{"formula": "monoclinic gallium tantalate", "sg": "No. 12", "xc": "DFT (r2SCAN)", "E_form [eV atom⁻¹]": -2.70}
{"formula": "rhombohedral AlAsGa6P6", "sg": "No. 160", "xc": "SevenNet-0+D3(BJ) (machine-learned potential)", "E_form [eV atom⁻¹]": -0.42}
{"formula": "orthorhombic ordered Hf0.75Zr0.25Se2", "sg": "No. 47", "xc": "LAK", "remark": "doubtful: it includes the strain energy of another functional's geometry", "E_form [eV atom⁻¹]": -1.01}
{"formula": "orthorhombic Se4TaW", "sg": "No. 35", "xc": "rSCAN", "remark": "doubtful: it includes the strain energy of another functional's geometry", "E_form [eV atom⁻¹]": -0.76}
{"formula": "triclinic BaCaPbSe4Sr", "sg": "No. 2", "case": "P-1 ordered phase", "xc": "PET-MAD-S 1.6+D3(BJ) (machine-learned potential)", "E_form [eV atom⁻¹]": -1.96}
{"formula": "monoclinic S6SnTaZr", "sg": "No. 8", "xc": "hybrid DFT (HSE06)", "remark": "doubtful: it includes the strain energy of another functional's geometry", "E_form [eV atom⁻¹]": -1.05}
{"formula": "orthorhombic AlGaSSe2", "sg": "No. 25", "xc": "rSCAN", "remark": "doubtful: it includes the strain energy of another functional's geometry", "E_form [eV atom⁻¹]": -0.89}
{"formula": "tetragonal NbRu3VW", "sg": "No. 99", "xc": "TM", "E_form [eV atom⁻¹]": -0.12}
{"formula": "cubic Ba2CoLaO6", "sg": "No. 225", "xc": "BEEF-vdW", "remark": "doubtful: it includes the strain energy of another functional's geometry", "E_form [eV atom⁻¹]": -2.30}
{"formula": "tetragonal As3Ti2Y", "sg": "No. 139", "xc": "hybrid DFT (HSE06)", "remark": "doubtful: it includes the strain energy of another functional's geometry", "E_form [eV atom⁻¹]": -1.09}
{"formula": "tetragonal Co5CrCu2", "sg": "No. 139", "xc": "DFT (PBEsol)", "remark": "doubtful", "E_form [eV atom⁻¹]": 0.11}
{"formula": "orthorhombic Co3Lu2NiSi4", "sg": "No. 72", "case": "ordered Ibam structure with 25% unlike-atom pairs", "xc": "hybrid DFT (HSE06)", "remark": "doubtful: it includes the strain energy of another functional's geometry", "E_form [eV atom⁻¹]": -0.71}
{"formula": "In4Al3N2As5", "sg": "R3m", "xc": "MS0", "remark": "doubtful: it includes the strain energy of another functional's geometry", "E_form [eV atom⁻¹]": -0.19}
{"formula": "orthorhombic AlHf2Zn", "sg": "No. 47", "xc": "DFT (PBEsol)", "E_form [eV atom⁻¹]": -0.27}
{"formula": "InAl3P2Sb2", "sg": "Cmm2", "xc": "DFT (r2SCAN)", "E_form [eV atom⁻¹]": -0.37}
{"formula": "orthorhombic FeNi3Pt", "sg": "No. 63", "xc": "DFT (r2SCAN)", "remark": "doubtful: it includes the strain energy of another functional's geometry", "E_form [eV atom⁻¹]": -0.15}
{"formula": "hexagonal GeNi7", "sg": "No. 187", "xc": "DFT (PBEsol)", "E_form [eV atom⁻¹]": -0.13}
{"formula": "MgY2Ag", "sg": "Fm-3m", "xc": "OFR2", "E_form [eV atom⁻¹]": -0.16}
{"formula": "CoSnF6", "sg": "R-3", "xc": "vdW-DF-cx", "remark": "doubtful: it includes the strain energy of another functional's geometry", "E_form [eV atom⁻¹]": -2.15}
{"formula": "HfZrGe2O8", "sg": "P-42m", "xc": "MACE-MPA-0 (machine-learned potential)", "E_form [eV atom⁻¹]": -2.47}
{"formula": "monoclinic ordered Hf0.5Zr0.5Se1.75Te0.25", "sg": "No. 6", "xc": "vdW-DF2", "remark": "doubtful: it includes the strain energy of another functional's geometry", "E_form [eV atom⁻¹]": -1.24}
{"formula": "rhombohedral CdF6Os", "sg": "No. 148", "xc": "SevenNet-0 (machine-learned potential)", "E_form [eV atom⁻¹]": -1.84}
{"formula": "monoclinic Ag2F2SeSr2Te", "sg": "No. 8", "xc": "OFR2", "remark": "doubtful: it includes the strain energy of another functional's geometry", "E_form [eV atom⁻¹]": -2.03}
{"formula": "tetragonal Co3SiTe4", "sg": "No. 121", "xc": "DFT (r2SCAN)", "remark": "doubtful: it includes the strain energy of another functional's geometry", "E_form [eV atom⁻¹]": 0.24}
{"formula": "tetragonal CuMnPt6", "sg": "No. 139", "xc": "DFT (PBEsol)", "E_form [eV atom⁻¹]": -0.20}
{"formula": "tetragonal C4CoO4Rb", "sg": "No. 82", "xc": "hybrid DFT (HSE06)", "E_form [eV atom⁻¹]": -0.79}
{"formula": "LuCuSb2", "sg": "P4/nmm", "xc": "hybrid DFT (HSE06)", "E_form [eV atom⁻¹]": -0.65}
{"formula": "tetragonal As2CeCo", "sg": "No. 129", "xc": "DFT (PBEsol)", "E_form [eV atom⁻¹]": -0.87}
{"formula": "orthorhombic Br4Na2Sn", "sg": "No. 65", "xc": "hybrid DFT (HSE06)", "remark": "doubtful: it includes the strain energy of another functional's geometry", "E_form [eV atom⁻¹]": -1.36}
{"formula": "orthorhombic MoSiV", "sg": "No. 62", "xc": "PET-OMat-S (machine-learned potential)", "E_form [eV atom⁻¹]": -0.44}
{"formula": "trigonal CdCl6CsLa", "sg": "No. 149", "xc": "DFT (LDA)", "remark": "doubtful: it includes the strain energy of another functional's geometry", "E_form [eV atom⁻¹]": -2.01}
{"formula": "monoclinic ordered In0.6Al0.4Sb0.6P0.4", "sg": "No. 12", "xc": "DFT (PBEsol)", "E_form [eV atom⁻¹]": -0.06}